With SevenNet-l3i5 (machine-learned potential), we obtain for CuNi (#221) a ΔE (vs. P4/mmm phase) of 24.83 meV per atom. With GGA-PBEsol, we obtain for GeRu2Si (#4) (ε_biax = -1% in the (001) plane) an E_strained − E_unstrained of 2.425 meV per atom and a mean in-plane stress (negative in compression) of -2.881 GPa. With GGA-PBEsol, we obtain for cubic cesium lead bromide a formation energy of -1.40 eV atom⁻¹. Calculations on Fe5MnNi6 (#123) (ε_biax = -3% in the (001) plane) with MEAM (force field) yield an E_strained − E_unstrained of 23.02 meV per atom and a mean in-plane stress (negative in compression) of -11.11 GPa. Calculations on CsCl-type ruthenium monosilicide (#221) (ε_biax = +3% in the (110) plane) with vdW-DF-C09 (remark: doubtful) yield a density of states within about 0.2 eV of the Fermi energy of 0.127 states/eV per atom. Calculations on Al2PbSnO6 (P4/mmm) with MACE-MPA-0 (machine-learned potential) (remark: without LO-TO splitting) yield a top zone-centre optical mode of 779 cm⁻¹. With LAK, we obtain for hexagonal indium nitride (uniaxial strain ε = +1.5% along [1-100]) a calculated electronic band gap of 0.19 eV. Experiment gives unstrained InN (wurtzite, P63mc) a band gap of 0.7 eV (298 K, approximate). Calculations on AgNa3O3 (#136) with GGA-PBE yield a calculated minimum direct band gap of 1.621 eV.